(101)-oriented alpha-cristobalite SiO2 with 4.9 Q3 Si-OH surface sites per nm², band of the rock of CH3 bonded to Si (the highest in wavenumber of 3 such; 3 modes per cell) at the reacting site before the step O-SiMe3* + MoO2Cl2 → O-MoO2Cl* + SiMe3Cl (earlier: SiMe3(NMe2) binds at O-H and loses NMe2 as HNMe2), cell area 1.6 nm²
functional: rev-vdW-DF2
remark: not checked against measurements
infrared intensity (per cell, field normal to the surface): 24 km/mol